Calculated properties

Calculations on a complex of an O interstitial and an O interstitial (O_i–O_i) in o-HfO2 (space group #29) (charge +1, spin 1/2, about C1 symmetry, nucleus: O with 3 Hf at 2.07 to 2.16 Å, 2.63 Å from the atom with the most spin) with r2SCAN on HSE06 geometries (remark: this charge is never the stable one; the electron may be partly the host's own; in a test radical the isotropic part was over 25% off the all-electron value) yield an isotropic ¹⁷O HFCC of -5.10 MHz and a uniaxial hyperfine constant b of the oxygen-17 nucleus (A∥ = a + 2b) of -3.41 MHz. Calculations on interstitial Ru in α-Al2O3 (space group R-3c) (charge +3, spin 1/2, about C1 symmetry, nucleus: O with 3 Al at 1.86 to 2.08 Å and 1 Ru at 1.93 Å, 1.93 Å from the atom with the most spin) with r2SCAN on HSE06 geometries (remark: in a test radical the isotropic part was over 25% off the all-electron value) yield an isotropic ¹⁷O HFCC of -5.14 MHz and a uniaxial hyperfine constant b of the oxygen-17 nucleus (A∥ = a + 2b) of -7.57 MHz.